Simulation summary

## Fe1 S1 Se1 (P21/c)
r2SCAN+rVV10 results
density: 6.24 g/cm³
energy above competing phases: 16 meV/atom
cohesive energy: 4.01 eV/atom

## barium iodate (Ba(IO3)2) (P21/c)
r2SCAN+rVV10 results
bulk modulus: 24 GPa

## Hf1 N2 Nb1 (I41/amd)
r²SCAN results
density: 11.12 g/cm³
cohesive energy: 7.10 eV/atom
states at Fermi level: 0.432 per eV per atom

## La1 Pt1 Sb1 (F-43m)
r2SCANh results
calculated band gap: 0.81 eV

## silica (SiO2) (I-42d)
r²SCAN results
density: 2.23 g/cm³
energy above competing phases: 6 meV/atom
cohesive energy: 6.47 eV/atom
experiment: SiO2 (amorphous, fused quartz fiber): density = 2.2 g/cm³; SiO2 (α-tridymite): cohesive energy = 6.3675 eV per atom (0 K)

## Ca2GeSe4 (Pnma)
HSE results
calculated band gap: 2.79 eV

## C2 Sn1 (Pa-3)
GGA-PBEsol results
shear modulus: 66 GPa
Young's modulus: 162 GPa

## MnVO4 (C2/m)
r2SCAN+U results
density: 3.95 g/cm³
energy above competing phases: 18 meV/atom

## La3 Sr1 Te4 (Pm-3m)
GGA-PBEsol results
net magnetic moment: 0.00 μB per atom

## Fe1 O2 Tl1 (Pnma)
r2SCAN+U results
calculated least direct gap: 2.72 eV

## Sr2PbO4-type manganese orthogermanate, (021) slab
r2SCAN+U results
surface energy: 1.13 J/m²

## Pr1 Re4 Si2 (Cmmm)
Meep, on r2SCAN results
contrast of the mask's dense lines: 92.7 %
mask's difference in best focus between two pitches: 7.0 nm